hexagonal Nb₄AlSnC₂ (P6̄m2, no. 187) was studied in DFT-r2SCAN, where its Nb–C nearest-neighbor distance equals 2.19 angstrom, its Nb–Al nearest-neighbor distance equals 2.87 angstrom and its Nb–Sn nearest-neighbor distance equals 2.98 angstrom.
triclinic SrCa₇Mn₈O₂₁ (P1, no. 1) was studied in r2SCAN+U, where its Mn–O nearest-neighbor distance equals 1.83 angstrom, its Ca–O nearest-neighbor distance equals 2.23 angstrom and its Sr–O nearest-neighbor distance equals 2.47 angstrom.
Within DFT-r2SCAN, tetragonal MgNb₄Rh₅ (P4/mmm, no. 123) is found to have a Mg–Rh nearest-neighbor distance of 2.71 angstrom and a Nb–Rh nearest-neighbor distance of 2.72 angstrom.
tetragonal La₃YRu₈P₈ (P4/mmm, no. 123) was studied in DFT-r2SCAN, where its Ru–P nearest-neighbor distance equals 2.32 angstrom, its Y–P nearest-neighbor distance equals 3.10 angstrom and its La–P nearest-neighbor distance equals 3.25 angstrom.
tetragonal PmCmV₂O₈ (I4̄m2, no. 119) was studied in DFT-r2SCAN, where its V–O nearest-neighbor distance equals 1.71 angstrom, its Cm–O nearest-neighbor distance equals 2.39 angstrom and its Pm–O nearest-neighbor distance equals 2.39 angstrom.
Within DFT-r2SCAN, monoclinic Ca₃Al₃P (P2₁/m, no. 11) is found to have a closest Al–Al contact distance of 2.70 angstrom and a Ca–P nearest-neighbor distance of 2.91 angstrom.
Within r2SCAN+rVV10, monoclinic Rb₄(O₂)₂Cl (P2/m, no. 10) is found to have a closest O–O contact distance of 1.33 angstrom, a Rb–O nearest-neighbor distance of 2.61 angstrom and a Rb–Cl nearest-neighbor distance of 3.09 angstrom.
tetragonal BaMgZnSn₂ (I4̄m2, no. 119) was studied in DFT-r2SCAN, where its Mg–Sn nearest-neighbor distance equals 2.85 angstrom, its Zn–Sn nearest-neighbor distance equals 2.85 angstrom and its Ba–Sn nearest-neighbor distance equals 3.71 angstrom.
Within DFT-r2SCAN, monoclinic Ba₃Ga₄Sn₇ (C2/m, no. 12) is found to have a Ga–Sn nearest-neighbor distance of 2.78 angstrom and a Ba–Ga nearest-neighbor distance of 3.42 angstrom.
cubic Pt₂ZrIn (Fm3̄m, no. 225) was studied in DFT-r2SCAN, where its Pt–In nearest-neighbor distance equals 2.86 angstrom and its Pt–Zr nearest-neighbor distance equals 2.86 angstrom.
Within r2SCAN+rVV10, rhombohedral Pb₃Bi₂Te₂Se₄ (R3̄m, no. 166) is found to have a Bi–Te nearest-neighbor distance of 3.04 angstrom and a Pb–Se nearest-neighbor distance of 3.06 angstrom.
Within DFT-r2SCAN, PaAmO4 (P4/mmm) is found to have a Pa–O nearest-neighbor distance of 2.31 angstrom and an Am–O nearest-neighbor distance of 2.41 angstrom.
monoclinic C₅H₅Cl₂CuNO (P2₁/c, no. 14) was studied in r2SCAN+rVV10, where its H–C nearest-neighbor distance equals 1.08 angstrom, its N–C nearest-neighbor distance equals 1.34 angstrom, its N–O nearest-neighbor distance equals 1.34 angstrom, its Cu–O nearest-neighbor distance equals 1.97 angstrom and its Cu–Cl nearest-neighbor distance equals 2.22 angstrom.
hexagonal Sc₄SnBiN₂ (P6̄m2, no. 187) was studied in DFT-r2SCAN, where its Sc–N nearest-neighbor distance equals 2.24 angstrom, its Sc–Sn nearest-neighbor distance equals 3.08 angstrom and its Sc–Bi nearest-neighbor distance equals 3.11 angstrom.
Within DFT-r2SCAN, La3NiGe2 (Pnma) is found to have a Ni–Ge nearest-neighbor distance of 2.58 angstrom and a La–Ni nearest-neighbor distance of 2.96 angstrom.
Within DFT-r2SCAN, monoclinic Ag₃AuSn₆ (P2₁/c, no. 14) is found to have an Ag–Sn nearest-neighbor distance of 2.79 angstrom and an Au–Sn nearest-neighbor distance of 2.80 angstrom.
Within r2SCAN+rVV10, Pb3O2(SO3) (Cmc21) is found to have a S–O nearest-neighbor distance of 1.53 angstrom and a Pb–O nearest-neighbor distance of 2.20 angstrom.
NaSr3TaS6 (R-3c) was studied in DFT-r2SCAN, where its Ta–S nearest-neighbor distance equals 2.46 angstrom, its Na–S nearest-neighbor distance equals 2.85 angstrom and its Sr–S nearest-neighbor distance equals 3.04 angstrom.
Within DFT-r2SCAN, tetragonal FeNiAs (P4/nmm, no. 129) is found to have a Ni–As nearest-neighbor distance of 2.38 angstrom and a closest Fe–Fe contact distance of 2.52 angstrom.
Within DFT-r2SCAN, Y3Si2 (P4/mbm) is found to have a closest Si–Si contact distance of 2.47 angstrom and an Y–Si nearest-neighbor distance of 3.01 angstrom.
Within DFT-r2SCAN, rhombohedral K₂ZrNb₆Cl₁₈ (R3̄, no. 148) is found to have a Nb–Cl nearest-neighbor distance of 2.46 angstrom, a Zr–Cl nearest-neighbor distance of 2.56 angstrom and a K–Cl nearest-neighbor distance of 3.42 angstrom.
monoclinic AcAgCl₄ (C2/m, no. 12) was studied in r2SCAN+rVV10, where its Ag–Cl nearest-neighbor distance equals 2.68 angstrom and its Ac–Cl nearest-neighbor distance equals 2.99 angstrom.
Within DFT-r2SCAN, tetragonal TaCo₂Ir (P4/mmm, no. 123) is found to have a Co–Ir nearest-neighbor distance of 2.63 angstrom and a Ta–Co nearest-neighbor distance of 2.63 angstrom.
Within DFT-r2SCAN, tetragonal ZnAl₂Se₄ (P4̄2m, no. 111) is found to have an Al–Se nearest-neighbor distance of 2.41 angstrom and a Zn–Se nearest-neighbor distance of 2.46 angstrom.
C16H13Cl3N2O3S (P-1) was studied in r2SCAN+rVV10, where its C–S nearest-neighbor distance equals 1.72 angstrom.
Within DFT-r2SCAN, orthorhombic Cr₃Ir₅ (Cmmm, no. 65) is found to have a Cr–Ir nearest-neighbor distance of 2.67 angstrom and a closest Ir–Ir contact distance of 2.68 angstrom.
Within r2SCAN+rVV10, orthorhombic BaYCuTeSe₂ (Cmcm, no. 63) is found to have a Cu–Se nearest-neighbor distance of 2.46 angstrom, a Cu–Te nearest-neighbor distance of 2.63 angstrom, an Y–Se nearest-neighbor distance of 2.89 angstrom and a Ba–Se nearest-neighbor distance of 3.29 angstrom.
Within DFT-r2SCAN, RbTlPbF4 (I4mm) is found to have a Tl–F nearest-neighbor distance of 2.25 angstrom, a Pb–F nearest-neighbor distance of 2.30 angstrom and a Rb–F nearest-neighbor distance of 2.85 angstrom.
CaCu3O4 (Cmmm) was studied in r2SCAN+U, where its Cu–O nearest-neighbor distance equals 1.92 angstrom and its Ca–O nearest-neighbor distance equals 2.50 angstrom.
Within r2SCAN+U+rVV10, trigonal Cr₃SBr₇ (P3m1, no. 156) is found to have a Cr–S nearest-neighbor distance of 2.36 angstrom and a Cr–Br nearest-neighbor distance of 2.51 angstrom.
Within DFT-r2SCAN, hexagonal Rh₂(SeO₃)₃ (P6₃/m, no. 176) is found to have a Se–O nearest-neighbor distance of 1.68 angstrom and a Rh–O nearest-neighbor distance of 2.00 angstrom.
triclinic Mg₄In₅Ga (P1̄, no. 2) was studied in DFT-r2SCAN, where its Mg–In nearest-neighbor distance equals 3.09 angstrom and its Mg–Ga nearest-neighbor distance equals 3.10 angstrom.